BaSnS2 (P21/c) by PBE0 → calculated minimum direct energy gap 3.02 eV; vs expt.: band gap 2.4 eV (monoclinic)